Calculated properties

monoclinic AuGe2 (C2/c) | HSE03 | volume: 19 Å^3/atom
rhombohedral SrPbCl4 (R-3m), 1 + 1 superlattice | DFT (PBEsol) | volume: 28 Å^3/atom
tetragonal ScPd2Cu (I4/mmm) | DFT (r2SCAN) | volume: 15 Å^3/atom
Ir2GeSb (Pmc21) | SOGGA11 | volume: 18 Å^3/atom
rhombohedral Bi6WO12 (R-3) | DFT (r2SCAN) | volume: 16 Å^3/atom
tetragonal Ca2SiTe4 (I-42m) | DFT-LDA | volume: 36 Å^3/atom
cubic ZrNbAl4 (F-43m) | MACE-MPA-0 (machine-learned potential) | volume: 17 Å^3/atom
rhombohedral Al4BP5 (R3m) | PET-OMAD-S (machine-learned potential) | volume: 19 Å^3/atom